DFT results

YCuOSe (space group P4/nmm) / r2SCAN / specific heat at constant volume at 298 K 0.360 J/g·K
γ-sodium fluoroberyllate / r2SCAN / specific heat at constant volume at 298 K 1.05 J/g·K
iron thiogallate (space group I-42m, tetragonal) / r2SCAN / specific heat at constant volume at 298 K 0.480 J/g·K
BiWO4F (space group C2/m, monoclinic) / r2SCAN / specific heat at constant volume at 298 K 0.291 J/g·K
CsRb2PdF5 (space group P4/mbm) / r2SCAN / specific heat at constant volume at 298 K 0.405 J/g·K
RbSm(CO3)2 (space group C2/c) / r2SCAN / specific heat at constant volume at 298 K 0.458 J/g·K
Na2UTeO7 (space group Ama2, orthorhombic) / r2SCAN / specific heat at constant volume at 298 K 0.409 J/g·K
europium dihydride (space group Pnma, orthorhombic) / r2SCAN / specific heat at constant volume at 298 K 0.263 J/g·K
Ag2Al2TeS3 (space group C2) / r2SCAN / specific heat at constant volume at 298 K 0.363 J/g·K
USb2O6 (space group C2/m, monoclinic) / r2SCAN+rVV10 / specific heat at constant volume at 298 K 0.307 J/g·K
La2PN (space group P2/c, monoclinic) / r2SCAN / specific heat at constant volume at 298 K 0.282 J/g·K
Hf2ZrNi4Sb4 (space group I-42m) / r2SCAN / specific heat at constant volume at 298 K 0.221 J/g·K
BaLaBS4 (space group P21/m) / r2SCAN / specific heat at constant volume at 298 K 0.365 J/g·K
lithium hexatitanate (space group C2/m, monoclinic) / r2SCAN / specific heat at constant volume at 298 K 0.754 J/g·K
Sr2BiGaS5 (space group Cmc21, orthorhombic) / r2SCAN+rVV10 / specific heat at constant volume at 298 K 0.340 J/g·K
GaPSe4 (space group I-4) / r2SCAN+rVV10 / specific heat at constant volume at 298 K 0.329 J/g·K